First-principles data

According to r2SCAN, Ga2AlP2Sb (P3m1) (remark: doubtful: the gap is so narrow that the bands may be inverted) has a directional harmonic mean hole mass ⟨1/mh*⟩⁻¹ of 0.173 m₀.
At the PBEsol level, Cd2SSe (P3m1) shows an electron effective mass m* of 0.08 m₀.